With DFT (r2SCAN), we obtain for ordered CdCuS1.75Se0.25 [P3m1] (remark: without LO-TO splitting) a highest phonon wavenumber at q = 0 (without LO–TO splitting) of 312 cm⁻¹.